First-principles data

When Na2HPO4 [P21] is calculated with r2SCAN shifted to the HSE06 gap, the direct absorption onset at α = 1 μm⁻¹ is 7.53 eV, the calculated optical absorption onset relative to Eg is 0.77 eV, the direct absorption onset at α = 10 μm⁻¹ is 8.46 eV, the optical absorption coefficient for vertical transitions at a wavelength of 589 nm is 0.00 per μm and the theoretical maximum power conversion efficiency of a 0.5 μm thick solar cell from direct absorption is 0.0 %.
When Fe2PaO4 [C2/m] is calculated with r2SCAN+U, the mean atomic volume is 14 A^3/atom.
We ran r2SCAN on Sr3Pd8In [R3m] and found that its EFG Vzz (In) is -0.63 ×10²¹ V/m², its EFG asymmetry (In) is 0.00, its absolute value of the nuclear quadrupole coupling constant of indium is 11.8 MHz and its highest zero-field quadrupole resonance frequency of the In nuclei is 1.97 MHz.
When C18H18Cu3N18Na2O6 [P-1] is calculated with r2SCAN+rVV10, the CBM effective mass is 34.00 mₑ.